At the HSE06 on r2SCAN geometries level, a Ga atom (bonded to 4 O; 3.17 Å from the defect) at an O vacancy holding one H (charge +1; as H on metal; the missing O was bonded to 1 Ga and 3 Zn; nearest metals Ga at 1.9 Å, Zn at 2.1 Å, Zn at 2.7 Å, Ga at 2.8 Å and Zn at 3.1 Å) in amorphous Ga-Zn oxide (Ga:Zn = 1:1) (remark: such values missed their lab check; a learned potential made the glass; the sign means little, as η is near 1) shows a C_Q(⁷¹Ga) of -14.7 MHz. According to r2SCAN on r2SCAN+rVV10 geometries, an I atom (bonded to 2 Zn of the surface) of reacted SiH2I2 (split into H2ISi (on O and Zn) and I (on Zn)) on bare wurtzite ZnO(10-10) surface (surface coverage 0.75 nm⁻²) (remark: other products may be lower) has a net Bader charge of the iodine atom in the ground state of -0.43 e, a net Bader charge of the core-ionized iodine atom, core-hole charge included of 0.15 e and a Bader electrons gained by the adsorbate upon core-hole creation (overestimates the charge transfer) of 0.36. At the r2SCAN-D4/SMD//B3LYP-D4 with 12 explicit outer waters level, [TiO(H3PO4)(H2O)4]²⁺(aq) + H3PO4(aq) ⇌ [Ti(H2PO4)(H3PO4)(OH)(H2O)3]²⁺(aq) + H2O (ligand, in any protonation state: phosphate) (remark: not checked against measurements, and ωB97M-V/SMD's mean absolute error on binding constants is 2.5 log units) shows a log10 equilibrium constant (25 °C) of 1.5. At the r2SCAN (VASP) level, substitutional Sc solute on the Au site at a coherent (111) twin boundary in Au [No. 225] (remark: this method missed its lab check) shows a change in fault energy per 1% of sites, estimated for a dilute random solid solution of 0.5 mJ/m². According to r2SCAN+rVV10, the reaction O-H* + Ti(NMe2)4 → O-Ti(NMe2)3* + HNMe2 (first ligand exchange) on AlN(10-10), with one OH on each top Al and one H on each top N (0.93 nm² cell) (remark: this method missed its lab check on barriers; a lower path may exist) has a forward reaction barrier from the adsorbed state of 0.13 eV, a transition state energy with respect to the isolated reactants of -0.93 eV and an effective energy barrier including the desorption step (largest climb from any state to any later state) of 0.13 eV. According to r2SCAN-D4/SMD//B3LYP-D4 with 12 explicit outer waters, the formation of [Zr(C2O4)(OH)(H2O)4]⁺(aq) from [Zr(C2O4)(H2O)6]²⁺(aq) with release of H⁺ and H2O into solution (ligand, in any protonation state: oxalate) (remark: the same calculation in ωB97M-V/SMD missed its lab check; the method's mean absolute error on like measurements is 2.6 log units) has a −log Ka at 25 °C of -2.8. According to r2SCAN+rVV10, a surface Ti atom (bonded to 5 N, and to Al of the adsorbate; 0.2 Å below the adsorbate-free surface's top heavy atom) beside the adsorbed product of the step AlMe2(OiPr) → AlMe(OiPr)* + Me* on bare TiN(100) surface (surface coverage 0.86 nm⁻²) (remark: the program warned about the relaxation's electronic state; the product may have lower forms) has a shortest Ti-N bond distance of 1.99 angstrom, a Ti-N bond length (max) of 2.24 angstrom and a Ti–Al bond length to the adsorbate of 2.52 angstrom. At the rev-vdW-DF2//r2SCAN+rVV10 level, the reaction GeH3* → GeH2* + H* (decomposition of an adsorbed fragment; the group's H moves to a surface Ge atom that is two bonds from its site, and its Ge atom bonds to a surface Ge atom that is two bonds from its site) at the two atoms of one dimer (Ge-GeH3 and Ge-H) on otherwise clean Ge(001)-2×1, strained by +1.5% in its plane (2.64 nm² cell) (remark: not checked against measurements) shows a ΔE_rxn, product at the best site found of -0.21 eV. According to ωB97X-D3(BJ), the TS of the protolysis SiF2(NH2)2(g) + NH3(g) → SiF(NH2)3(g) + HF(g) (reaction path with spin multiplicity 1) has an unsigned imaginary frequency νi of 617 cm⁻¹ and an overall charge on the first reactant's atoms by Hirshfeld (stockholder) partitioning of -0.21 e. According to r²SCAN, an extra W atom in organosilicate glass (SiCOH) with one methyl group to each Si (charge +1, mean over cells) (remark: not checked against measurements; the glass is a bond-switching model; a saddle is unconfirmed; a lower path may be missing) has an overall barrier to travel 10 Å from the most stable position of 4.95 eV. At the HSE06 ΔSCF on r2SCAN+rVV10 geometries level, an N atom (bonded to 2 H and C, and to Si of the surface) of intact adsorbed EtNH2 on pristine p(2×2)-reconstructed Si(100) with buckled dimers (surface coverage 0.85 nm⁻²) shows an EB(N 1s) (adsorbate-free surface E_vac = 0, calibrated to one experimental line) of 406.48 eV. At the ωB97M-V/SMD//B3LYP-D4 level, the second transition state in the aqueous cleavage of the Hf-O bond of Hf(OH)3-OAl(OH)2(H2O) (a cluster model of doped or mixed HfO2) by F⁻ (3 further explicit waters, etchant at 1 mol/L, a path on which the metal first binds the new group; at this point: Hf-O breaks) shows a bond order (Wiberg) of the Hf–O linkage to the departing fragment of 0.12. At the r²SCAN level, an In atom (bonded to 5 O; to 6 O without the defect; 2.36 Å from the defect) at an O vacancy (charge 0; the missing O was bonded to 4 In; nearest metals In at 1.4 Å, In at 2.0 Å, In at 2.4 Å, In at 2.8 Å and Zn at 3.7 Å) in amorphous indium zinc oxide with an atomic In:Zn ratio of 2:1 (remark: such values missed their lab check, which had only other elements; a learned potential made the glass) shows a ¹¹⁵In C_Q of -129 MHz and a ηQ of 0.71. According to r2SCAN+rVV10, a freestanding (101)-oriented rutile TiO2 (P42/mnm) film 6 cation layers thick (1 × (one O → 2 Cl) per face, 2×1 cell, 50 Å²) (remark: not checked against measurements; these methods wrongly put other TiO2 phases below rutile) has a formation energy relative to bulk rutile (P42/mnm) phase and gas-phase HCl and H2O at 0 K of 243.5 meV per cation. According to HSE06 on r2SCAN geometries, an O atom (bonded to 2 In and 2 Ga; 3.28 Å from the defect) at an O vacancy with one H 2.6 Å away (charge -1; as H on metal; the missing O was bonded to 2 In and 1 Zn; the metals nearest to the vacant site are In at 1.5 Å, In at 1.9 Å, Zn at 3.3 Å, Zn at 3.4 Å and Zn at 3.5 Å) in amorphous InGaZnO4 of low density (5.53 g/cm³) (remark: such values missed their lab check; a learned potential made the glass; the structure isn't a minimum in HSE06; metals trap two of the electrons, and in HSE06 such forms are almost never as stable as charge +1) has a C_Q(¹⁷O) of 2.31 MHz. According to r2SCAN+rVV10, polar orthorhombic (Pca21) ZrO2 ((101) film at -1% biaxial strain, uniform polarization reversal with the polar and spacer layers swapping roles) (remark: not checked against measurements) has a half the switched polarization along c of 56.2 μC cm⁻² and a projection of the spontaneous electric polarisation onto the film normal of 40.9 μC cm⁻². According to rev-vdW-DF2//r2SCAN+rVV10, the reaction Ga(OH)2* + F* → Ga vacancy + GaF(OH)2(g) at a top Ga atom (originally bonded to 5 F) on fivefold site of GaF3(01-12) (2.01 nm² supercell) (remark: not checked against measurements) has a ΔE_des of the etch product of 4.47 eV. At the HSE level, Ge_3≡Ge• + H near the GeO2/Ge(001) interface (distance from interface 2 into the Ge: 1.4 Å) (remark: one site in one model) shows a total spin magnetic moment (q = 0) of 0.00 Bohr magnetons. At the B3LYP-D4/C-PCM level, the second intermediate in the aqueous cleavage of the Si-O bond of Si(OH)3-OH by water (helped by H2PO4⁻) (3 further explicit waters, etchant at 1 mol/L, associative path; at this point: adduct) shows a Si-O bond distance (bond to the leaving group) of 1.917 angstrom. According to harmonic transition-state theory on r2SCAN+rVV10//rev-vdW-DF2, the Si2H6* → SiH3SiH2* + H* elementary reaction on Si-terminated IrSi ((011) facet, axes b < a < c) with an Cl precoverage of 8.9 per nm² (supercell area of 1.57 nm²) (remark: the same calculation in rev-vdW-DF2 missed its lab check on clean surfaces' barriers) has a log10 of the forward rate coefficient in s⁻¹ at 200 °C of 3.1, a log10 of the forward rate coefficient in s⁻¹ at 300 °C of 4.3, a log10 of the forward rate coefficient in s⁻¹ at 400 °C of 5.1, a log10 of the reverse rate coefficient in s⁻¹ per surface site at 300 °C, for unit coverages of the reacting species of -11.2 and a log₁₀ of the reaction probability per gas-surface collision at 300 °C, without blocking by the layer of -8.3. At the optB86b-vdW on r2SCAN geometries level, Re at the Si position in RuSi [No. 221] (chemical potentials bounded by the elemental phases or spontaneous vacancy formation, competing compounds not considered) (remark: not checked against measurements; may not be converged with the cell's size) shows a solution energy of Re under Ru-rich conditions, relative to bulk Re of 2.96 eV and a solution energy of Re under Si-rich conditions, relative to bulk Re of 3.56 eV. According to optB88-vdW//rev-vdW-DF2, the reaction Ti(N(CH3)2)3Cp(g) + SiH3N(CH3)2(g) → TiSi(s) + HN(CH3)2(g) + 3 CH3NCH2(g) + 5/2 C2H4(g) (remark: this method missed its lab check, putting depositions too far uphill) has a reaction energy without zero-point or thermal corrections of 4.60 eV, a Gibbs free energy of reaction at 200 °C and 1 bar partial pressure of each gas of 1.03 eV, a Gibbs free energy of reaction at 300 °C and 1 bar partial pressure of each gas of 0.32 eV and a Gibbs free energy of reaction at 400 °C and 1 bar partial pressure of each gas of -0.37 eV. According to r2SCAN+rVV10, Mo(CO)6 adsorbed on a freestanding MoS2 monolayer with one S vacancy per 16 top-layer S sites (0.72 intact molecules per nm²) (remark: not checked against measurements; at best metastable, as a reacted form is lower in r2SCAN+rVV10) has an adsorption energy E_ads (negative = exothermic) of -0.46 eV. At the HISS level, a pair made of Zn at the Ga position and Mg at the Ga position in hexagonal GaN (total magnetic moment 2 μB for q = 0 and 1 μB for q = -1) (remark: from an extrapolated curve; such values missed their lab check) shows a reorganization energy in charge state 0, from the optimized geometry of charge state -1 of 0.59 eV and a Huang–Rhys factor in charge state 0, starting from the geometry of charge state -1 of 18. According to r2SCAN+rVV10, the band of the rock of CH3 bonded to Ga (mixed with the motion of the slab's own bonds; 4 modes per cell) at the reacting site after the step O-SiMe3* + GaMe3 → O-GaMe2* + SiMe4 (earlier: SiMe3(NMe2) binds at O-H and loses NMe2 as HNMe2) on α-cristobalite SiO2(101) with 4.9 single silanols per nm² (1.6 nm² cell) (remark: the product may have lower forms; less sure, as it couples to atoms that were held) has a contribution of the assigned motion to the band of 64 %. At the ωB97X-D3(BJ) level, the gas-phase protolysis Nb(CH3)3Cl2 + HI → Nb(CH3)2Cl2I + CH4 shows a ΔrS(298 K, 1 bar) of -10.9 J/(mol K) and a ΔZPE_rxn of 14.3 kJ mol⁻¹. At the HSE level, a pair made of an O vacancy defect and Y at the La position in hexagonal La2O3 [No. 164] (charge -1, spin 1/2, on the O site with 6 La at a mean 2.73 Å, about C1 symmetry, nucleus: La with 7 O at 2.31 to 2.76 Å, 3.96 Å from the atom with the most spin) (remark: this charge is never the stable one; the defect's images may have set the spin's place; the isotropic part lacks core polarization) shows an isotropic hyperfine constant a_iso of ¹³⁹La of 15.6 MHz and a lanthanum-139 axial hyperfine parameter b (with A∥ = a + 2b) of 0.30 MHz. At the harmonic transition-state theory on optB88-vdW//rev-vdW-DF2 level, H transfer from adsorbed N2H4 to adsorbed acac, giving Hacac* + NH2NH*, on Rh(100) (Hacac: acetylacetone (enol), acac: acetylacetonate) (remark: the same calculation in rev-vdW-DF2 missed its lab check on barriers) shows a log10 of the reverse rate coefficient in s⁻¹ per surface site at 300 °C, for unit coverages of the reacting species of 6.9. According to r2SCAN with HSE06 band edges, Na on In's site in InAl3As4 [P-43m] (an ordered alloy, in the growth that favours it most, with chemical potentials relative to the elements of -0.92 eV for Na and -0.66 eV for In) (remark: not checked against measurements) has a defect formation energy ΔHD,q (q = 0, EF = EV) of 2.60 eV, a defect formation energy ΔHD,q (q = -2, EF = EV) of 4.11 eV and a midgap formation energy of 1.96 eV. At the optB88-vdW//rev-vdW-DF2 level, SiCl4* → SiCl3* + Cl* on Si-terminated NiSi2(111) with 5.2 Cl nm⁻² preadsorbed (supercell area of 1.15 nm²) (remark: not checked against measurements) shows a reaction energy with each species adsorbed separately of -0.20 eV. At the ωB97M-V/SMD//B3LYP-D4 level, the third saddle point along the aqueous acidic hydrolysis path of the Si-O bond of Si(OH)3-OSiH3 (cluster model for SiO2) with H3O⁺ (4 further explicit waters, etchant at 1 mol/L, associative path; at this point: Si-O breaks and 2 H transfers) shows a bond order (Wiberg) of the Si–O linkage to the departing fragment of 0.36, an IAO atomic charge at the Si centre of 1.89 e and a q_IAO(leaving O) of -0.85 e. According to r²SCAN, SiGe (F-43m) at a substitutional S doping level of 3.7×10²⁰ cm⁻³ (Ge-site dopant fraction x = 1.56%) (ordered alloy host, periodically repeated neutral impurities of -43m point symmetry, r2SCAN lattice of the dopant-free host, spin-orbit coupling not included) (remark: not checked against measurements; another form is close in energy, and other methods may prefer it; its carriers are neither clearly free nor bound) has an energy of the L-point electron valley measured from the conduction-band edge, without doping of 0.421 eV.